Calculations on Sr2RhAu3Sn4 [P-4m2] with r2SCAN meta-GGA yield a width of hyperbolic range of 0.00 eV and a mean interband ε2 from 800 to 2500 nm of 31.

With r2SCAN meta-GGA, we obtain for Y4Ni4Bi3Sb5 [P-4m2] a unscreened plasma energy of free electrons of 4.16 eV, a least unscreened plasma energy over polarisations of 2.50 eV, a lowest plasmon of 15.14 eV, a sunlight absorbed by an opaque piece of 39 %, a daylight through a 10 nm film of 30 % and a width of hyperbolic range of 0.00 eV.

With r2SCAN meta-GGA, we obtain for YPt3Si2 [C2/m] a calculated band gap of 0.0 eV.

Calculations on In3Ga [Pmmn] with r2SCAN meta-GGA yield a formation energy of 0.0 eV/atom.